With PBEsol, we obtain for Cu2Au7Zn3 [P-62m, hexagonal] (remark: doubtful: it includes the strain energy of another functional's geometry) a mixing energy relative to Cu3Zn and Au3Zn in the P-6m2 structure of 6.024 meV atom⁻¹.